According to PET-OMAD-S (machine-learned potential), TiV3 [No. 63] (remark: without LO-TO splitting) has a maximum zone-center phonon frequency (no LO-TO splitting) of 271 cm-1.
According to GGA-PBEsol, I5KNa4 [No. 139] (remark: without LO-TO splitting) has a maximum zone-center phonon frequency (no LO-TO splitting) of 157 cm-1.
At the rVV10 level, F8MgSb2 [No. 12] (remark: without LO-TO splitting) shows a maximum zone-center phonon frequency (no LO-TO splitting) of 516 cm-1.
At the GGA-PBEsol level, Ag2F4Pd [No. 14] (remark: without LO-TO splitting) shows a maximum zone-center phonon frequency (no LO-TO splitting) of 530 cm-1.
At the PET-MAD-S 1.6 (machine-learned potential) level, Cl6Rb2Ta [No. 225] (remark: without LO-TO splitting) shows a maximum zone-center phonon frequency (no LO-TO splitting) of 344 cm-1.
According to Stillinger-Weber (force field), Cd2HgSSe2 [I-4m2] (remark: without LO-TO splitting) has a maximum zone-center phonon frequency (no LO-TO splitting) of 367 cm-1.
According to GGA-PBEsol, Ag4Au5Zn [No. 123] (remark: without LO-TO splitting) has a maximum zone-center phonon frequency (no LO-TO splitting) of 180 cm-1.
At the GGA-PBEsol level, CaZnAl [Imm2] (remark: without LO-TO splitting) shows a maximum zone-center phonon frequency (no LO-TO splitting) of 272 cm-1.
At the PET-OMat-S (machine-learned potential) level, C2PSiZr4 [No. 187] (remark: without LO-TO splitting) shows a maximum zone-center phonon frequency (no LO-TO splitting) of 512 cm-1.
According to GGA-PBEsol, OTi2Zn [No. 63] (remark: without LO-TO splitting) has a maximum zone-center phonon frequency (no LO-TO splitting) of 542 cm-1.
According to GGA-PBEsol, Na2HOBr [P21/m] (remark: without LO-TO splitting) has a maximum zone-center phonon frequency (no LO-TO splitting) of 3609 cm-1.
At the LDA level, Al2CoRu2 [No. 139] (remark: without LO-TO splitting) shows a maximum zone-center phonon frequency (no LO-TO splitting) of 401 cm-1.
According to GGA-PBEsol, FeGaHfRu [No. 216] (remark: without LO-TO splitting) has a maximum zone-center phonon frequency (no LO-TO splitting) of 214 cm-1.
At the SevenNet-l3i5 (machine-learned potential) level, Hg2MgS4Zn [No. 160] (remark: without LO-TO splitting) shows a maximum zone-center phonon frequency (no LO-TO splitting) of 344 cm-1.
At the GGA-PBEsol level, Al2FeSc [No. 123] (remark: doubtful: it relaxed to a cell whose proportions differ from the given one's by over 8%; without LO-TO splitting) shows a maximum zone-center phonon frequency (no LO-TO splitting) of 379 cm-1.
According to MACE-MPA-0+D3(BJ) (machine-learned potential), As2Ge3P [No. 12] (remark: without LO-TO splitting) has a maximum zone-center phonon frequency (no LO-TO splitting) of 323 cm-1.